Formula  Space group  Method  Result
Ba3Pt  Cmmm  r2SCAN+rVV10  layer height h from lowest to highest nucleus 4.19 Å; bulk layer spacing d 6.96 Å; shortest interatomic distance between layers 4.23 Å
Sr2N  P-3m1  r2SCAN+rVV10  layer height h from lowest to highest nucleus 2.73 Å; single-layer strain on separation from the parent crystal 0.4 %; bulk layer spacing d 6.99 Å; shortest interatomic distance between layers 4.79 Å
BaRuP  P4/nmm  r2SCAN+rVV10  layer height h from lowest to highest nucleus 5.54 Å; single-layer strain on separation from the parent crystal 0.2 %; bulk layer spacing d 9.89 Å; shortest interatomic distance between layers 5.09 Å
TiIrTe4  P2/m  r2SCAN+rVV10  layer height h from lowest to highest nucleus 3.46 Å; bulk layer spacing d 6.73 Å; shortest interatomic distance between layers 4.00 Å
AlS  C2/m  r2SCAN+rVV10  layer height h from lowest to highest nucleus 2.92 Å; bulk layer spacing d 5.11 Å; shortest interatomic distance between layers 3.58 Å
PtV2S6  C2/m  r2SCAN+rVV10  layer height h from lowest to highest nucleus 2.99 Å; bulk layer spacing d 5.44 Å; shortest interatomic distance between layers 3.33 Å
MnPdTe2  R3m  r2SCAN+rVV10  layer height h from lowest to highest nucleus 3.97 Å; single-layer strain on separation from the parent crystal -0.6 %; bulk layer spacing d 6.97 Å; shortest interatomic distance between layers 3.87 Å
WTe2  C2/m  r2SCAN+rVV10  layer height h from lowest to highest nucleus 4.15 Å; bulk layer spacing d 7.22 Å; shortest interatomic distance between layers 4.06 Å
NbSeS  R3m  r2SCAN+rVV10  layer height h from lowest to highest nucleus 3.24 Å; single-layer strain on separation from the parent crystal 0.0 %; bulk layer spacing d 6.32 Å; shortest interatomic distance between layers 3.65 Å
CuGeO3  C2/m  r2SCAN+rVV10  layer height h from lowest to highest nucleus 6.27 Å; bulk layer spacing d 6.66 Å; shortest interatomic distance between layers 2.69 Å
MoCl3  P-31c  r2SCAN+U+rVV10  layer height h from lowest to highest nucleus 2.83 Å; single-layer strain on separation from the parent crystal 0.2 %; bulk layer spacing d 5.84 Å; shortest interatomic distance between layers 3.64 Å
PdTiSe2  C2/m  r2SCAN+rVV10  layer height h from lowest to highest nucleus 5.92 Å; bulk layer spacing d 7.55 Å; shortest interatomic distance between layers 3.63 Å
Cr2Ta2O11  R-3m  r2SCAN+rVV10  layer height h from lowest to highest nucleus 8.77 Å; single-layer strain on separation from the parent crystal 0.0 %; bulk layer spacing d 7.93 Å; shortest interatomic distance between layers 3.04 Å
TaWSeS3  Pm  r2SCAN+rVV10  layer height h from lowest to highest nucleus 3.25 Å; single-layer strain on separation from the parent crystal 0.0 %; bulk layer spacing d 6.21 Å; shortest interatomic distance between layers 3.54 Å
InSeBr  C2/m  r2SCAN+rVV10  layer height h from lowest to highest nucleus 3.57 Å; bulk layer spacing d 6.23 Å; shortest interatomic distance between layers 3.79 Å
NbNiTeSe  Pmna  r2SCAN+rVV10  layer height h from lowest to highest nucleus 4.15 Å; bulk layer spacing d 6.90 Å; shortest interatomic distance between layers 3.72 Å
Mg2Al2Se4S  P-3m1  r2SCAN+rVV10  layer height h from lowest to highest nucleus 12.55 Å; single-layer strain on separation from the parent crystal 0.0 %; bulk layer spacing d 15.91 Å; shortest interatomic distance between layers 4.02 Å
Bi2Se2S  R3m  r2SCAN+rVV10  layer height h from lowest to highest nucleus 6.89 Å; single-layer strain on separation from the parent crystal -0.3 %; bulk layer spacing d 9.63 Å; shortest interatomic distance between layers 3.64 Å
CaGe2P2  R-3m  r2SCAN+rVV10  layer height h from lowest to highest nucleus 6.31 Å; single-layer strain on separation from the parent crystal -2.5 %; bulk layer spacing d 8.12 Å; shortest interatomic distance between layers 2.99 Å
AsTe2  P-3m1  r2SCAN+rVV10  layer height h from lowest to highest nucleus 3.55 Å; single-layer strain on separation from the parent crystal -9.1 %; bulk layer spacing d 5.42 Å; shortest interatomic distance between layers 3.23 Å
CaB2N2H10  C2  r2SCAN+rVV10  layer height h from lowest to highest nucleus 5.33 Å; bulk layer spacing d 6.30 Å; shortest interatomic distance between layers 2.24 Å
V2MoTe5Se  Cm  r2SCAN+rVV10  layer height h from lowest to highest nucleus 3.63 Å; bulk layer spacing d 6.87 Å; shortest interatomic distance between layers 3.88 Å
AlSiPS  P3m1  r2SCAN+rVV10  layer height h from lowest to highest nucleus 4.47 Å; single-layer strain on separation from the parent crystal 0.0 %; bulk layer spacing d 7.82 Å; shortest interatomic distance between layers 3.93 Å
YFe  R-3m  r2SCAN+rVV10  layer height h from lowest to highest nucleus 3.69 Å; single-layer strain on separation from the parent crystal -2.6 %; bulk layer spacing d 6.64 Å; shortest interatomic distance between layers 3.79 Å
MgAl2H8  P-3m1  r2SCAN+rVV10  layer height h from lowest to highest nucleus 6.74 Å; single-layer strain on separation from the parent crystal -0.2 %; bulk layer spacing d 5.72 Å; shortest interatomic distance between layers 2.89 Å
InOF  Pmmn  r2SCAN+rVV10  layer height h from lowest to highest nucleus 4.60 Å; bulk layer spacing d 5.58 Å; shortest interatomic distance between layers 2.78 Å
Ca2LaIr  Cmcm  r2SCAN+rVV10  layer height h from lowest to highest nucleus 4.35 Å; bulk layer spacing d 6.53 Å; shortest interatomic distance between layers 4.08 Å
RbNbOBr2Cl2  C2  r2SCAN+rVV10  layer height h from lowest to highest nucleus 3.76 Å; bulk layer spacing d 6.18 Å; shortest interatomic distance between layers 3.70 Å
C2H2CuN3  P-1  r2SCAN+rVV10  layer height h from lowest to highest nucleus 4.01 Å; bulk layer spacing d 5.85 Å; shortest interatomic distance between layers 2.77 Å
SiTe  Cmc21  r2SCAN+rVV10  layer height h from lowest to highest nucleus 4.43 Å; bulk layer spacing d 7.35 Å; shortest interatomic distance between layers 4.05 Å
Ni2MnTe6  C2/m  r2SCAN+rVV10  layer height h from lowest to highest nucleus 3.15 Å; bulk layer spacing d 5.96 Å; shortest interatomic distance between layers 3.71 Å
ordered HfSe1.5S0.5  P-3m1  r2SCAN+rVV10  layer height h from lowest to highest nucleus 3.16 Å; single-layer strain on separation from the parent crystal 0.0 %; bulk layer spacing d 6.16 Å; shortest interatomic distance between layers 3.69 Å